First-principles data

Q: What does optB88-vdW give for a sheet of Ta2WS6 [Cm] (2 layers)?
A: The work function is 6.19 eV.

Q: What does DFT (r2SCAN) give for the (110) TiGeSi surface [F222] (4.2 Å thick layer) (remark: doubtful)?
A: The work function is 3.81 eV.